Task: estimate the HSE06-D3//r2SCAN+rVV10 result for Mo(C₆H₆)₂/a-SiO₂ (dried surface, strained exposed Si, 1.4 free OH nm⁻²) (adsorbed as the whole molecule, 0.69 per square nanometre) (remark: the same calculation in r2SCAN+rVV10 missed its lab check; one small patch, and a learned potential made the glass; the surface is metastable, as it has a lower form).
Answer: adsorbate binding energy Eb (more negative = stronger binding) -1.01 eV